Calculated properties

compound & system & functional & remark & quadrupole coupling C_Q of ¹¹⁵In [MHz] & field-gradient asymmetry η \\
\hline
In-Zn-O in the amorphous phase (In:Zn at. ratio 5:1) & In atom (bonded to 6 O at 2.03 to 2.33 Å), pristine, quenched model 7 & r2SCAN meta-GGA & such values missed their lab check, which had only other elements; a learned potential made the glass; the sign means little, as η is near 1 & 222 & 0.97 \\
amorphous In-Ga-Zn oxide (In:Ga:Zn = 3:2:1) & In atom (neighbours O at 2.04, 2.10, 2.10 and 2.23 Å; H at 1.89 Å; nearest metal In at 3.14 Å; 1.89 Å from the defect) at an O vacancy holding one H (charge +1; as H on metal; the missing O was bonded to 4 In; nearest metals In at 2.0 Å, In at 2.2 Å, In at 2.2 Å, In at 2.3 Å and Ga at 3.3 Å) & r2SCAN meta-GGA & such values missed their lab check, which had only other elements; a learned potential made the glass & 167 & 0.69 \\
In-Zn-O in the amorphous phase (In:Zn at. ratio 2:1) & In atom (bonded to 6 O; 3.60 Å from the defect) at interstitial H (charge -1; as a hydroxyl; nearest metals Zn at 2.3 Å, Zn at 2.4 Å, Zn at 2.7 Å, In at 2.7 Å and In at 3.0 Å) & r2SCAN meta-GGA & such values missed their lab check, which had only other elements; a learned potential made the glass; it may ionize in a larger cell; metals trap two of the electrons, and in HSE06 such forms are almost never as stable as charge +1 & 214 & 0.68 \\